DFT results

- Br<sub>6</sub>Mg<sub>2</sub>Tl (P-1): HSE06 calculated lowest direct bandgap 1.95 eV
- RbPdCrF6 (Amm2), transition: Néel: PBE linear response Weiss constant θ from linear-response J<sub>ij</sub> -47 K, magnon band width W<sub>mag</sub> (linear-response method) 147 meV, magnon velocity from linear response 24.1 km/s
- LiNiF3 (R3c), element: Ni: PBEsol+U+V (U and V by linear response) band gap calculated with PBEsol+U+V 6.21 eV
- KBe4SbO7 (P63mc): r2SCAN density ρ 4.41 g/cm3, energy relative to the most stable decomposition products -22 meV atom⁻¹, cohesion energy 5.50 eV atom⁻¹
- CrS<sub>2</sub>Tl (R3m): r2SCAN largest local moment 2.37 μ_B, magnetization 0.00 T, absolute value of the spin polarization at E<sub>F</sub> 0.0 %, energy gain of the FM state over the most stable alternative spin configuration -109 meV per magnetic atom [measured: CrS2Tl (phase not stated): saturation moment per atom = 0.497 μB (powder, 3 K)]
- BeF<sub>6</sub>MnRb<sub>2</sub> (Fm-3m): r2SCAN calculated E<sub>g</sub> 4.32 eV
- Y2RhPt4Si3 (Ibam): r2SCAN density ρ 10.94 g/cm3, energy relative to the most stable decomposition products 14 meV atom⁻¹, cohesion energy 6.21 eV atom⁻¹, electronic DOS g(E<sub>F</sub>) 0.38 per eV per atom
- AgAs<sub>3</sub>CrCs<sub>4</sub> (Pm): r2SCAN+rVV10 volume per atom 34.9 Å³/atom
- Rb<sub>2</sub>Se<sub>3</sub> (Cmc2<sub>1</sub>): HSE06 calculated lowest direct bandgap 1.67 eV
- O<sub>2</sub>RbV (I-42d): PBE formation energy from the elements -1.91 eV atom⁻¹
- CrO<sub>3</sub>SbSr<sub>3</sub> (P6<sub>3</sub>/m): r2SCAN+rVV10 volume per atom 20.7 Å³/atom
- La2NiRhO6 (P21/c): r2SCAN+U calculated E<sub>g</sub> 0.29 eV
- Li<sub>3</sub>N<sub>4</sub>Ni<sub>4</sub>Sr<sub>3</sub> (Immm): PBEsol+DMFT at 600 K, paramagnetic mass enhancement m*/m from DFT+DMFT 1.4, DMFT electronic specific heat coefficient per formula unit 21.8 mJ/(mol K²), largest unscreened (instantaneous) local moment along one axis within DMFT 0.99 μ_B, DMFT long-time local moment along one axis in the paramagnetic state, maximum over sites 0.1 μ_B, energy gap from paramagnetic DMFT 0.0 eV
- F<sub>2</sub>Sn (Fm-3m): r2SCANh calculated E<sub>g</sub> 4.29 eV
- SrLaMgRuO6 (R3): r2SCAN formation energy from the elements -2.69 eV atom⁻¹
- AgC<sub>2</sub>MnO<sub>6</sub> (P-1): r2SCAN+U largest local moment 3.50 μ_B, magnetization 0.00 T, energy gain of the FM state over the most stable alternative spin configuration -8 meV per magnetic atom